## orthorhombic Na3Ca2BiO6 in Fddd
r²SCAN for the defects, against the other code's G0W0 band edges results
p-type Fermi-level pinning energy relative to the G₀W₀ valence band maximum: 1.99 eV
n-type Fermi-level limit below the G₀W₀ conduction band edge: 0.54 eV

## monoclinic Lu2O2(O2) in C2/m
r²SCAN for the defects, against the other code's G0W0 band edges results
p-type Fermi-level pinning energy relative to the G₀W₀ valence band maximum: 0.39 eV
n-type Fermi-level limit below the G₀W₀ conduction band edge: 3.23 eV

## InNb3O9 in P21
r²SCAN for the defects, against the other code's G0W0 band edges results
p-type Fermi-level pinning energy relative to the G₀W₀ valence band maximum: 2.44 eV
n-type Fermi-level limit below the G₀W₀ conduction band edge: 0.24 eV

## Lu3Ga5O12 garnet
r²SCAN for the defects, against the other code's G0W0 band edges results
p-type Fermi-level pinning energy relative to the G₀W₀ valence band maximum: 1.58 eV
n-type Fermi-level limit below the G₀W₀ conduction band edge: 0.21 eV

## weberite-type La3TaO7
r²SCAN for the defects, against the other code's G0W0 band edges results
p-type Fermi-level pinning energy relative to the G₀W₀ valence band maximum: 1.71 eV
n-type Fermi-level limit below the G₀W₀ conduction band edge: 0.69 eV

## KAgCO3 in Ibca
r²SCAN for the defects, against the other code's G0W0 band edges results
p-type Fermi-level pinning energy relative to the G₀W₀ valence band maximum: 0.04 eV
n-type Fermi-level limit below the G₀W₀ conduction band edge: 1.66 eV

## orthorhombic ZnGeN2 in Pna21
r²SCAN for the defects, against the other code's G0W0 band edges results
p-type Fermi-level pinning energy relative to the G₀W₀ valence band maximum: 1.66 eV
n-type Fermi-level limit below the G₀W₀ conduction band edge: -0.23 eV

## triclinic CdGe2O5 in P-1
r²SCAN for the defects, against the other code's G0W0 band edges results
p-type Fermi-level pinning energy relative to the G₀W₀ valence band maximum: 1.84 eV
n-type Fermi-level limit below the G₀W₀ conduction band edge: -0.57 eV

## rhombohedral Rb2Ca(SeO3)2 in R-3m
r²SCAN for the defects, against the other code's G0W0 band edges results
p-type Fermi-level pinning energy relative to the G₀W₀ valence band maximum: 1.37 eV
n-type Fermi-level limit below the G₀W₀ conduction band edge: 2.79 eV

## orthorhombic Ti3GeO8 in C222
r²SCAN for the defects, against the other code's G0W0 band edges results
p-type Fermi-level pinning energy relative to the G₀W₀ valence band maximum: 1.90 eV
n-type Fermi-level limit below the G₀W₀ conduction band edge: 0.01 eV

## tetragonal Mg2CdZnS4 in I-42m
r²SCAN for the defects, against the other code's G0W0 band edges results
p-type Fermi-level pinning energy relative to the G₀W₀ valence band maximum: 0.97 eV
n-type Fermi-level limit below the G₀W₀ conduction band edge: -0.26 eV

## anhydrite (CaSO4) in Cmcm
r²SCAN for the defects, against the other code's G0W0 band edges results
p-type Fermi-level pinning energy relative to the G₀W₀ valence band maximum: 1.71 eV
n-type Fermi-level limit below the G₀W₀ conduction band edge: 2.90 eV